First-principles data

Zn3In2S6 (P3m1, no. 156)
functional: PBE
heat of formation: -0.6 eV per atom